1. PtMnS2 in R-3m, spins alternating (0001) planes: DFT-PBEsol a-axis length 3.079 Å, lattice parameter c 21.73 Å, volumetric mass density 8.771 g/cm3, ⟨dNN⟩ 2.246 Å
2. ordered Mg0.375Hg0.125Zn0.5Se in P3m1: DFT-HSE06 calculated lowest direct bandgap 1.542 eV, hole effective mass mh* harmonically averaged over directions 0.427 m_e